DFT results

We ran r2SCAN+rVV10 on AgPbBiO2Te (P4/nmm) and found that its formation energy is -0.86 eV per atom.
When Nb<sub>7</sub>VN<sub>12</sub> (Pm) is calculated with r²SCAN, the formation energy is -1.09 eV per atom.